First-principles data

hydroxylated α-cristobalite SiO$_{2}$(101) with 4.9 single silanols per nm², reaction O-AlMe(OiPr)* + OH → O-Al(OH)(OiPr)* + Me (ligand's substitution by a radical; following O-H* + AlMe2(OiPr) → O-AlMe(OiPr)* + CH4; the grafted Al is bonded to one O and one OH of the surface), surface cell area 1.63 nm² | ωB97M-V//r²SCAN+rVV10 (remark: not checked against measurements; a barrierless path may exist; an electron probably moves on adsorption; the saddle may be that of another motion; the surface has already gained unpaired spins) | surface reaction barrier from the adsorbed reactant, E$_{act}$ 0.30 eV